First-principles data

SrAuAg in Pnma, Ba substituting for Sr, 1 in 8 | AM05 | density of states within about 0.4 eV of the Fermi energy 0.348 states/eV per atom
Ti3Mo4RuN8 in Cm, No. 8, neutral interstitial O atom, calculated in a cell of 32 atoms | DFT-r2SCAN | density of states within about 0.4 eV of the Fermi energy 0.320 states/eV per atom
MoIrCo2 in P4/mmm, No. 123, neutral antisite Ir on the Mo sublattice, calculated in a cell of 32 atoms | r2SCAN+rVV10 | density of states within about 0.4 eV of the Fermi energy 0.820 states/eV per atom | spin polarization near the Fermi level -7.05 % | net magnetic moment of the simulation cell (spin only) 15.73 Bohr magnetons | maximum atom-resolved spin moment 1.141 Bohr magnetons
Sc5Co2As in Fmmm | HSEsol | density of states within about 0.4 eV of the Fermi energy 0.743 states/eV per atom
TiVGe in P4/nmm, No. 129, Sn on the Ge site, 1 out of 8 | DFT-HSE06 | density of states within about 0.4 eV of the Fermi energy 0.425 states/eV per atom
Nb2Ru3Ni3Al4 in P1, No. 1, neutral antisite Nb on the Ru sublattice (site 1 of 3), calculated in a cell of 36 atoms | DFT-r2SCAN | density of states within about 0.4 eV of the Fermi energy 0.482 states/eV per atom
Sc3Pd2Zn3 in P-62m, neutral Sc vacancy, 24-atom cell | DFT-HSE06 | density of states within about 0.4 eV of the Fermi energy 0.486 states/eV per atom
SrInP in P4/nmm, No. 129 | DFT-HSE06 | density of states within about 0.4 eV of the Fermi energy 0.173 states/eV per atom